{"formula": "Li2Zn", "sg": "R3m, #160", "case": "(11-20)-oriented surface, 8.5-Å-thick slab", "xc": "DFT-PBE", "mean nearest-neighbor separation [Å]": 2.598, "geometric slab thickness excluding atomic radii [Å]": 7.856, "closest atom–atom distance [Å]": 2.437}
{"formula": "PtCu4", "sg": "R-3m, #166", "case": "(10-11)-oriented surface, 4.5-Å-thick slab", "xc": "DFT (LDA)", "mean nearest-neighbor separation [Å]": 2.403, "geometric slab thickness excluding atomic radii [Å]": 3.563, "closest atom–atom distance [Å]": 2.354}
{"formula": "epsilon-indium sulfide", "case": "(0001)-oriented surface, 5.9-Å-thick slab", "xc": "DFT-PBEsol", "mean nearest-neighbor separation [Å]": 2.447, "geometric slab thickness excluding atomic radii [Å]": 3.186, "closest atom–atom distance [Å]": 2.402}
{"formula": "ScTaRu2", "sg": "Fm-3m, #225", "case": "(110)-oriented surface, 8.9-Å-thick slab", "xc": "DFT-PBEsol", "mean nearest-neighbor separation [Å]": 2.606, "geometric slab thickness excluding atomic radii [Å]": 7.178, "closest atom–atom distance [Å]": 2.553}
{"formula": "B2 iron monoaluminide", "case": "(110)-oriented surface, 8.3-Å-thick slab", "xc": "DFT-PBEsol", "mean nearest-neighbor separation [Å]": 2.473, "geometric slab thickness excluding atomic radii [Å]": 6.520, "closest atom–atom distance [Å]": 2.456}
{"formula": "HfMoAs4", "sg": "Cm", "case": "(010) surface, 6.7 Å film", "xc": "DFT-PBEsol", "mean nearest-neighbor separation [Å]": 2.539, "geometric slab thickness excluding atomic radii [Å]": 5.284, "closest atom–atom distance [Å]": 2.449}
{"formula": "NbVN2", "sg": "P3m1, #156", "case": "(11-20)-oriented surface, 6.2-Å-thick slab", "xc": "DFT-PBE", "mean nearest-neighbor separation [Å]": 1.896, "geometric slab thickness excluding atomic radii [Å]": 4.895, "closest atom–atom distance [Å]": 1.793}
{"formula": "TaN", "case": "(10-10) film, about 7 Å thick, with V for the outermost Ta", "xc": "DFT (LDA)", "mean nearest-neighbor separation [Å]": 2.010, "vertical height h between the lowest and highest atoms [Å]": 5.133, "nearest-neighbour separation between a substitutional atom and the host film [Å]": 1.941}
{"formula": "Hf4PtCd", "sg": "C2/m, #12", "case": "(100)-oriented surface, 22.6-Å-thick slab", "xc": "DFT-PBEsol", "mean nearest-neighbor separation [Å]": 2.873, "geometric slab thickness excluding atomic radii [Å]": 20.44, "closest atom–atom distance [Å]": 2.737}
{"formula": "KScBr4", "sg": "Cmmm", "case": "(010) surface, 15.9 Å film", "xc": "DFT-PBE", "mean nearest-neighbor separation [Å]": 2.753, "geometric slab thickness excluding atomic radii [Å]": 14.37, "closest atom–atom distance [Å]": 2.589}
{"formula": "HfTa2Ge2Si4", "case": "thin film exposing the (001) face, ~13 Å thick, indexed on the ordered crystal's axes, outermost Si replaced by Ti", "xc": "DFT-PBEsol", "mean nearest-neighbor separation [Å]": 2.628, "vertical height h between the lowest and highest atoms [Å]": 11.76, "nearest-neighbour separation between a substitutional atom and the host film [Å]": 2.737}
{"formula": "Hf3TiSe8", "sg": "C2/m", "case": "sheet, 1 layer", "xc": "PBE+D3(BJ)", "remark": "doubtful: the cell's symmetry or starting geometry may have kept it from a lower structure", "mean nearest-neighbor separation [Å]": 2.623}